{"formula": "gaseous PO2Br", "case": "name: bromodioxophosphorus", "xc": "ωB97M-V without VV10//ωB97X-D3(BJ)", "remark": "not checked against measurements", "mean static electronic polarizability [Å³]": 7.14}
{"formula": "gaseous TiCl4(OH2)", "case": "name: aquatetrachlorotitanium", "xc": "ωB97M-V without VV10//ωB97X-D3(BJ)", "remark": "not checked against measurements", "mean static electronic polarizability [Å³]": 15.5}
{"formula": "gaseous GaFI2", "case": "name: fluorodiiodogallium", "xc": "ωB97M-V without VV10//ωB97X-D3(BJ)", "remark": "not checked against measurements", "mean static electronic polarizability [Å³]": 14.5}
{"formula": "gaseous CoCl(CO)3", "case": "name: tricarbonylchlorocobalt", "xc": "ωB97M-V without VV10//ωB97X-D3(BJ)", "remark": "not checked against measurements; a ground state's spin is unsure", "mean static electronic polarizability [Å³]": 12.9}
{"formula": "gaseous ReCl5", "case": "name: rhenium pentachloride", "xc": "ωB97M-V without VV10//ωB97X-D3(BJ)", "remark": "not checked against measurements", "mean static electronic polarizability [Å³]": 17.8}
{"formula": "gaseous InMe(NEt2)", "case": "name: (diethylamido)(methyl)indium", "xc": "ωB97M-V without VV10//ωB97X-D3(BJ)", "remark": "not checked against measurements", "mean static electronic polarizability [Å³]": 18.0}
{"formula": "gaseous Ru(acac)2(CO)", "case": "name: bis(acetylacetonato)(carbonyl)ruthenium", "xc": "ωB97M-V without VV10//ωB97X-D3(BJ)", "remark": "not checked against measurements", "mean static electronic polarizability [Å³]": 28.9}
{"formula": "gaseous WF6(PMe3)", "case": "name: hexafluoro(trimethylphosphine)tungsten", "xc": "ωB97M-V without VV10//ωB97X-D3(BJ)", "remark": "not checked against measurements", "mean static electronic polarizability [Å³]": 16.6}